Calculated properties

Within r²SCAN, the (100) facet of EuC2 (europium dicarbide) [I4/mmm] (3.8 Å thick) is found to have a surface energy of 0.89 J/m2. the Bi6Ca8Sr(10-11) surface [R-3] (14.8 Å thick) was studied in PBEsol, where its ionization potential equals 3.38 eV.